Computed values

## amorphous Ga-Zn oxide (Ga:Zn = 1:5), Zn atom (bonded to 4 O; 2.30 Å from the defect) at an O vacancy (charge 0; the missing O was bonded to 1 Ga and 3 Zn; nearest metals Ga at 1.4 Å, Zn at 1.7 Å, Zn at 2.0 Å, Zn at 2.3 Å and Zn at 3.4 Å)
LAK on r²SCAN geometries results
remark: such values missed their lab check; a learned potential made the glass; the sign means little, as η is near 1
electric quadrupole interaction constant C_Q(⁶⁷Zn): 21.8 MHz